Compound & Symmetry & System & Theory & Remark & Result \\
\hline
Nb2MoCo & P4/mmm & - & SevenNet-l3i5 (machine-learned potential) & - & incompressibility 205 GPa \\
InGe (indium germanide) & No. 227 & - & HISS+SOC & - & computed band gap 0.00 eV \\
TaNbAsP & Pc & +0.5% biaxial strain in the (010) plane & DFT-PBEsol & - & computed band gap 0.00 eV \\
GaPO$_{2}$Se$_{2}$ & No. 1 & - & DFT-PBEsol & - & incompressibility 23 GPa \\
Rb2PdCdHgCl8 & Cm & - & DFT-r2SCAN & - & one-third of the trace of the high-frequency dielectric tensor 3.225; n$_{avg}$ (long-wavelength limit, mean over directions) 1.796 \\
PtSSe & No. 12 & (100) plane strained biaxially by +2.4%, remaining dimensions unchanged & rVV10 & - & min. optical phonon freq. at Γ (imag. as negative) 90.73 cm⁻¹ \\
CuPt & P4/mmm & - & mBEEF & - & electronic density of states near the Fermi level (within about 0.2 eV) 0.963 states/eV per atom; avg. Fermi velocity v$_{F}$ 4.089 10⁵ m/s \\
Pt-Ni-Al compound Pt$_{2}$NiAl$_{3}$ & No. 160 & - & DFT-PBEsol & - & min. optical phonon freq. at Γ (imag. as negative) 70.12 cm⁻¹ \\
NaPbSb (sodium lead antimonide) & No. 186 & - & DFT-PBEsol & - & min. optical phonon freq. at Γ (imag. as negative) 31.98 cm⁻¹ \\
ScGe (scandium germanide) & No. 63 & +3% [001]/[100] shear strain & GAM & - & electronic density of states near the Fermi level (within about 0.2 eV) 0.495 states/eV per atom; avg. Fermi velocity v$_{F}$ 4.968 10⁵ m/s; total energy per atom referenced to zero strain 7.515 meV atom⁻¹; shear stress 4.182 GPa \\
Sr$_{3}$PbO$_{4}$ (strontium lead oxide) & No. 38 & - & rVV10 & doubtful: the cell and its end members may not have kept one structure & alloy formation enthalpy from the Pbcm parent compounds PbO and SrO -5.694 meV atom⁻¹ \\
AlB$_{4}$As$_{5}$ & No. 160 & - & DFT-HSE06 & - & volume per atom 15.3 Å³/atom \\